First-principles data

Cu(acac)2 adsorbed on Al-terminated θ-CuAl2(001) precovered with 2.7 C2H5 per nm² (1.83 nm² cell, acac: acetylacetonate) was studied in rev-vdW-DF2 (remark: the surface itself rearranges; a bond is so stretched that an adsorbate may be little more than its pieces; it may split as it lands), where its shortest Cu-Cu bond length at the adsorbate/surface interface equals 2.40 Å, its d_min(Cu–Al), adsorbate Cu to surface Al equals 2.43 Å, its d_min(C–Al), adsorbate C to surface Al equals 2.12 Å, its d_min(O–Al), adsorbate O to surface Al equals 1.80 Å, its max. C-C bond length (adsorbate) equals 1.53 Å and its largest C-O bond length inside the adsorbate equals 1.51 Å.